Computed values

At the r²SCAN level, Ag5SbO4Se in P4/nmm, tetragonal shows a density ρ of 7.011 g/cm^3, a mean nearest-neighbor separation of 2.170 angstrom, a unit-cell edge length a of 7.240 angstrom, a length of lattice vector c of 7.265 angstrom and an average nearest-neighbor distance at the 4-coordinate Sb site of 1.894 angstrom.
According to HSE06, CdPb4S4Se in R3m, rhombohedral has a density ρ of 7.410 g/cm^3, a mean nearest-neighbor separation of 2.920 angstrom, a unit-cell edge length a of 4.175 angstrom, a length of lattice vector c of 51.14 angstrom and an average nearest-neighbor distance at the 6-coordinate Cd site of 2.835 angstrom.
At the PBEsol level, ordered GeS0.25Se0.75 in P4/mmm, tetragonal shows a density ρ of 5.552 g/cm^3, a mean nearest-neighbor separation of 2.721 angstrom, a unit-cell edge length a of 3.899 angstrom, a length of lattice vector c of 11.01 angstrom and an average nearest-neighbor distance at the 6-coordinate Ge site of 2.756 angstrom.
According to r²SCAN, TiAgCu2 in Pmm2, orthorhombic has a density ρ of 8.222 g/cm^3, a mean nearest-neighbor separation of 2.595 angstrom, a unit-cell edge length a of 2.754 angstrom, a lattice parameter b of 8.868 angstrom, a length of lattice vector c of 4.679 angstrom and an average nearest-neighbor distance at the 12-coordinate Ti site of 2.769 angstrom.
At the HSE06 level, nickel niobate in P-421m, tetragonal shows a density ρ of 5.556 g/cm^3, a mean nearest-neighbor separation of 1.909 angstrom, a unit-cell edge length a of 4.710 angstrom and a length of lattice vector c of 9.174 angstrom.
At the PBEsol level, Cs2H2SSe in P-1, triclinic (P-1 order with 0% unlike pairs) shows a density ρ of 3.378 g/cm^3, a mean nearest-neighbor separation of 2.010 angstrom, a unit-cell edge length a of 7.263 angstrom, a lattice parameter b of 7.278 angstrom and a length of lattice vector c of 7.807 angstrom.
According to r²SCAN+D3(BJ), AuGaSeTe in P-6m2 has a density ρ of 6.956 g/cm^3, a mean nearest-neighbor separation of 2.542 angstrom, a unit-cell edge length a of 4.047 angstrom, a length of lattice vector c of 15.93 angstrom and an average nearest-neighbor distance at the 4-coordinate Au site of 2.633 angstrom.
At the HSE06 level, zinc-blende gallium nitride (-0.8% uniaxial strain along [110]) shows a density ρ of 6.140 g/cm^3, a mean nearest-neighbor separation of 1.943 angstrom, a shortest N–X distance (X in the first shell) of 1.943 angstrom, a maximum distance from N to its first-shell neighbors of 1.947 angstrom and a ⟨ε_⊥⟩ of 0.197 %. As measured, unstrained GaN (zincblende, F-43m) has a density of 6.095 g/cm³.
According to r²SCAN, Ta2Ru4NiPt in P4/mmm has a density ρ of 14.81 g/cm^3, a mean nearest-neighbor separation of 2.691 angstrom, a unit-cell edge length a of 3.887 angstrom, a length of lattice vector c of 7.566 angstrom and an average nearest-neighbor distance at the 12-coordinate Pt site of 2.751 angstrom.
According to PBEsol, Mn4Fe2PbAs in P-4m2, tetragonal (remark: doubtful) has a density ρ of 10.27 g/cm^3, a mean nearest-neighbor separation of 2.478 angstrom, a unit-cell edge length a of 4.054 angstrom, a length of lattice vector c of 6.034 angstrom and an average nearest-neighbor distance at the 8-coordinate As site of 2.431 angstrom.
According to r²SCAN, LuCoNiAs2 in P4/nmm, tetragonal has a density ρ of 9.663 g/cm^3, a mean nearest-neighbor separation of 2.458 angstrom, a unit-cell edge length a of 4.051 angstrom, a length of lattice vector c of 9.266 angstrom and an average nearest-neighbor distance at the 18-coordinate Lu site of 3.127 angstrom.
According to r²SCAN, Co2Pd5Ni5 in C2/m, monoclinic has a density ρ of 10.38 g/cm^3, a mean nearest-neighbor separation of 2.538 angstrom, a unit-cell edge length a of 11.27 angstrom, a lattice parameter b of 3.584 angstrom, a length of lattice vector c of 8.375 angstrom and an angle β between the conventional lattice vectors a and c of 116.9 deg.
According to PBEsol, ordered Mg0.5Zn0.5S0.75Se0.25 in C2/m, monoclinic has a density ρ of 4.270 g/cm^3, a mean nearest-neighbor separation of 2.560 angstrom, a unit-cell edge length a of 6.327 angstrom, a lattice parameter b of 3.656 angstrom, a length of lattice vector c of 12.11 angstrom and an angle β between the conventional lattice vectors a and c of 100.1 deg.
According to r²SCAN, SrPdIrAl5 in Imm2, orthorhombic has a density ρ of 5.712 g/cm^3, a mean nearest-neighbor separation of 2.562 angstrom, a unit-cell edge length a of 4.110 angstrom, a lattice parameter b of 7.323 angstrom, a length of lattice vector c of 10.07 angstrom and an average nearest-neighbor distance at the 7-coordinate Ir site of 2.519 angstrom.
At the r²SCAN level, Cu8Ga in I4/mmm shows a density ρ of 9.046 g/cm^3, a mean nearest-neighbor separation of 2.526 angstrom, a unit-cell edge length a of 7.629 angstrom, a length of lattice vector c of 3.647 angstrom and an average nearest-neighbor distance at the 12-coordinate Cu site of 2.553 angstrom.
According to r²SCAN, In2SSe2 in Immm has a density ρ of 5.559 g/cm^3, a mean nearest-neighbor separation of 2.677 angstrom, a unit-cell edge length a of 3.816 angstrom, a lattice parameter b of 5.652 angstrom, a length of lattice vector c of 11.62 angstrom and an average nearest-neighbor distance at the 6-coordinate In site of 2.730 angstrom.